DFT results

| formula | system | functional | remark | result |
|---|---|---|---|---|
| SiH2Cl2* on CsCl-structured RuSi(110), Ru/Si-terminated, precovered with 14.4 Si nm⁻² | cell cross-section 0.97 nm^2 | rev-vdW-DF2 | - | length of the Cl–Si bond in the adsorbed state 2.06 Å; length of the Si–H bond in the adsorbed state 1.48 Å |
| SiCl4 adsorbed on Si-terminated C54-TiSi2(111) precovered with 3.7 CH3CH(CH3)O per nm² | 1.36 nm² cell | rev-vdW-DF2 | the surface itself rearranges | length of the Cl–Si bond in the adsorbed state 2.04 Å |